Within r²SCAN+U+rVV10, monoclinic VO₂Te [#12] is found to have a stiffness matrix element C44 of 6.8 GPa, a stiffness matrix element C55 of 1.4 GPa, a stiffness matrix element C66 of 102 GPa, a stiffness matrix element C15 of -0.5 GPa, a stiffness matrix element C25 of 2.0 GPa and a stiffness matrix element C35 of -0.2 GPa.
Within r2SCAN, monoclinic YMn₃Al₉ [#12] is found to have a stiffness matrix element C11 of 182 GPa, a stiffness matrix element C12 of 42.3 GPa, a stiffness matrix element C13 of 32.2 GPa, a stiffness matrix element C22 of 181 GPa, a stiffness matrix element C23 of 66.7 GPa and a stiffness matrix element C33 of 191 GPa.
orthorhombic-I hafnia was studied in r2SCAN, where its stiffness matrix element C11 equals 409 GPa, its stiffness matrix element C12 equals 137 GPa, its stiffness matrix element C13 equals 141 GPa, its stiffness matrix element C22 equals 394 GPa, its stiffness matrix element C23 equals 173 GPa and its stiffness matrix element C33 equals 467 GPa.
Within r²SCAN+rVV10, monoclinic C₄H₁₄O₈P₂Zn [#15] is found to have a stiffness matrix element C46 of -5.8 GPa.
Within r2SCAN, monoclinic ordered PdSn₀.₅Ge₀.₅ [#14] is found to have a stiffness matrix element C11 of 136 GPa, a stiffness matrix element C12 of 105 GPa, a stiffness matrix element C13 of 117 GPa, a stiffness matrix element C22 of 145 GPa, a stiffness matrix element C23 of 101 GPa and a stiffness matrix element C33 of 170 GPa.
C13H17ClN2O [P-1] was studied in r²SCAN+rVV10, where its stiffness matrix element C44 equals 7.4 GPa, its stiffness matrix element C55 equals 3.9 GPa, its stiffness matrix element C66 equals 3.7 GPa, its stiffness matrix element C14 equals 0.8 GPa, its stiffness matrix element C15 equals 0.1 GPa and its stiffness matrix element C16 equals -0.8 GPa.
Within r²SCAN+rVV10, As2S5 [C2/c] is found to have a stiffness matrix element C46 of 2.2 GPa.
Within r²SCAN+rVV10, monoclinic Ag₂Sn₂Te₃ [#14] is found to have a stiffness matrix element C44 of 6.6 GPa, a stiffness matrix element C55 of 12.6 GPa, a stiffness matrix element C66 of 16.9 GPa, a stiffness matrix element C15 of 6.0 GPa, a stiffness matrix element C25 of -4.2 GPa and a stiffness matrix element C35 of -5.8 GPa.
Within r²SCAN+rVV10, triclinic C₁₄H₁₆N₂O₂S [#2] is found to have a stiffness matrix element C24 of 10.6 GPa, a stiffness matrix element C25 of 0.0 GPa, a stiffness matrix element C26 of 0.5 GPa, a stiffness matrix element C34 of -1.4 GPa, a stiffness matrix element C35 of 1.2 GPa and a stiffness matrix element C36 of 0.0 GPa.
Within r2SCAN, tetragonal LiAgF₅ [#82] is found to have a stiffness matrix element C11 of 39.6 GPa, a stiffness matrix element C12 of 18.9 GPa, a stiffness matrix element C13 of 13.8 GPa, a stiffness matrix element C33 of 174 GPa, a stiffness matrix element C44 of 11.1 GPa and a stiffness matrix element C66 of 8.0 GPa.
Within r2SCAN, rhombohedral Eu₆TeO₁₂ [#148] is found to have a stiffness matrix element C11 of 232 GPa, a stiffness matrix element C12 of 108 GPa, a stiffness matrix element C13 of 83.8 GPa, a stiffness matrix element C33 of 240 GPa, a stiffness matrix element C44 of 62.8 GPa and a stiffness matrix element C14 of -0.6 GPa.
C6H5CuN4O2S [P21/c] was studied in r²SCAN+rVV10, where its stiffness matrix element C46 equals -4.2 GPa.